Calculated properties

Q: What does DFT (PBEsol) give for Cu₂HgSnS₃Te [#8]?
A: The shortest S nearest-neighbour distance is 2.260 Å and the first-shell S bond distance (max.) is 2.587 Å.